| Formula | Case | Theory | Remark | Result |
|---|---|---|---|---|
| I adsorbed on clean W(110), coverage 7.1 nm⁻² | reaction I(g) → I(surface), simulation cell with a 0.85 nm² cross-section parallel to the surface | RPBE//r²SCAN+rVV10 | r2SCAN+rVV10 missed its lab check | mean reaction energy (from zero up to this coverage) -2.45 eV |
| I adsorbed on clean Ir(100), coverage 3.4 nm⁻² | reaction 1/2 I2(g) → I(surface), simulation cell with a 1.18 nm² cross-section parallel to the surface | rev-vdW-DF2//r²SCAN+rVV10 | r2SCAN+rVV10 missed its lab check | mean reaction energy (from zero up to this coverage) -2.32 eV; mean reaction energy (from 0.9 per nm² up to this coverage) -2.28 eV |
| amorphous SiO2 with free OH (rearranged, 2.8 HF adsorbed per nm²) | reaction HF(g) → HF(surface, split or whole), simulation cell with a 1.45 nm² cross-section parallel to the surface | rev-vdW-DF2//r²SCAN+rVV10 | not checked against measurements; a rebuilt layer, which a real surface needn't reach; its edge-sharing tetrahedra may be unusually reactive; one patch of a glass that a learned potential made | mean reaction energy (from 1.4 per nm² up to this coverage) -1.09 eV |
| fluorinated anatase TiO2(101) with 5.2 terminal and 5.2 bridge-bonded F/nm², after 2:1 F-for-O substitution at 2.6 O/nm² | reaction O(surface) + 2 HF(g) → 2 F(surface) + H2O(g), simulation cell with a 1.16 nm² cross-section parallel to the surface | RPBE//r²SCAN+rVV10 | not checked against measurements; a rebuilt layer, which a real surface needn't reach | mean reaction energy (from zero up to this coverage) -0.72 eV; mean reaction energy (from 1.7 per nm² up to this coverage) -0.74 eV |
| (100)-(2×1) Si0.5Ge0.5 with a single H on each dimer atom, having adsorbed 3.3 HF per nm² | reaction HF(g) → HF(surface, split or whole), simulation cell with a 1.23 nm² cross-section parallel to the surface | HSE06//r²SCAN+rVV10 | r2SCAN+rVV10 missed its lab check on metals; a rebuilt layer, which a real surface needn't reach; one random arrangement of the alloy | mean reaction energy (from 2.4 per nm² up to this coverage) -0.75 eV |
| Cl-terminated Ge(111) (one Cl per top Ge) with 21.7 O per nm² adsorbed | reaction H2O(g) → O(surface) + H2(g), simulation cell with a 1.25 nm² cross-section parallel to the surface | r²SCAN+rVV10 | this method missed its lab check on metals; a rebuilt layer, which a real surface needn't reach | mean reaction energy (from zero up to this coverage) -0.06 eV |
| initially bare GaAs(110), after adsorbing 13.3 Cl per nm² | reaction Cl(g) → Cl(surface), 1.35 nm² cell | rev-vdW-DF2//r²SCAN+rVV10 | r2SCAN+rVV10 missed its lab check on metals; a rebuilt layer, which a real surface needn't reach | mean reaction energy (from zero up to this coverage) -2.94 eV |
| initially clean α-Al2O3(1-102) surface with 4.1 O atoms per nm² each replaced by 2 Br | reaction O(surface) + Br2(g) → 2 Br(surface) + 1/2 O2(g), simulation cell with a 1.22 nm² cross-section parallel to the surface | rev-vdW-DF2//r²SCAN+rVV10 | not checked against measurements; a rebuilt layer, which a real surface needn't reach | mean reaction energy (from zero up to this coverage) 0.63 eV |